First-principles data

We ran PBEsol on wurtsalt ZrZnN<sub>2</sub> ((0001) biaxial strain, ε = +3%) and found that its energy relative to the unstrained structure is 27.26 meV per atom and its mean in-plane stress σ<sub>∥</sub> (positive = tensile) is 11.96 GPa.
We ran MACE-MPA-0 (machine-learned potential) on CuLa<sub>3</sub>Ge<sub>3</sub> in Imm2, No. 44 ((001) biaxial strain, ε = -3%) and found that its energy relative to the unstrained structure is 17.43 meV per atom and its mean in-plane stress σ<sub>∥</sub> (positive = tensile) is -3.840 GPa.